DFT results

Ca3La4O9 [Cc, monoclinic] / r²SCAN / r2SCAN electronic dielectric constant: 4.30
BaSn3S4 [Cm, monoclinic] / r²SCAN / r2SCAN electronic dielectric constant: 9.32
Tl2GeTeO6 [R3, rhombohedral] / r²SCAN / r2SCAN electronic dielectric constant: 4.28
MgZn3Te4 [Pmn2_1, orthorhombic] / r²SCAN / r2SCAN electronic dielectric constant: 6.87
chalcopyrite LiGaTe2 [I-42d, tetragonal] / r²SCAN / r2SCAN electronic dielectric constant: 6.66
K2ZrTe3 [P2_1/c, monoclinic] / r²SCAN / r2SCAN electronic dielectric constant: 9.03
Ca7CdNb16O32 [Cm, monoclinic] / r²SCAN / r2SCAN electronic dielectric constant: 8.08
In2S3 [R-3c] / r²SCAN / r2SCAN electronic dielectric constant: 7.88; vs lab value: In2S3 (I41/amd): electronic permittivity = 6.5
cubic BaZrO3 [Pm-3m] / r²SCAN / r2SCAN electronic dielectric constant: 4.48; vs lab value: electronic permittivity = 4
tetragonal TlInSe2 [I4/mcm] / r²SCAN / r2SCAN electronic dielectric constant: 7.95
AgCd2GaTe4 [I-42m, tetragonal] / r²SCAN / r2SCAN electronic dielectric constant: 8.51
Sr3SiO5 [I4/mcm, tetragonal] / r²SCAN / r2SCAN electronic dielectric constant: 3.26